formula	space group	theory	crystal density [g/cc]	energy relative to competing phases [meV atom⁻¹]	atomization energy per atom [eV/atom]	N(EF) [per eV per atom]
lanthanum tungsten arsenide (LaW2As5)	Pm	r2SCAN+rVV10	8.74	139	4.94	0.32